First-principles data

Calculations on ordered Mg2PdIn0.5Al0.5 (No. 187) with r2SCAN yield a reflectance at 450 nm of 50 %, a reflectance at 550 nm of 59 %, a reflectance at 633 nm of 63 % and a reflectance at 650 nm of 63 %.
Calculations on WNi4Ru (No. 65) with r2SCAN yield a reflectance at 450 nm of 65 %, a reflectance at 550 nm of 64 %, a reflectance at 633 nm of 67 % and a reflectance at 650 nm of 68 %.
With r2SCAN, we obtain for Sc4MoSi3 (No. 140) a reflectance at 450 nm of 46 %, a reflectance at 550 nm of 46 %, a reflectance at 633 nm of 47 % and a reflectance at 650 nm of 47 %.
With r2SCAN+rVV10, we obtain for Te (Pnnm) a reflectance at 450 nm of 68 %, a reflectance at 550 nm of 66 %, a reflectance at 633 nm of 64 % and a reflectance at 650 nm of 65 %.
With r2SCAN, we obtain for SrIrGa2 (Pmmn) a reflectance at 450 nm of 40 %, a reflectance at 550 nm of 50 %, a reflectance at 633 nm of 50 % and a reflectance at 650 nm of 51 %.
Calculations on Ca2Mg3Ga2 (C2/m) with r2SCAN yield a reflectance at 450 nm of 62 %, a reflectance at 550 nm of 68 %, a reflectance at 633 nm of 69 % and a reflectance at 650 nm of 69 %.
Calculations on ScAuGe (No. 189) with r2SCAN yield a reflectance at 450 nm of 52 %, a reflectance at 550 nm of 50 %, a reflectance at 633 nm of 49 % and a reflectance at 650 nm of 49 %.
With r2SCAN, we obtain for ordered CaPdGa0.5Al0.5 (No. 72) a reflectance at 450 nm of 56 %, a reflectance at 550 nm of 69 %, a reflectance at 633 nm of 75 % and a reflectance at 650 nm of 75 %.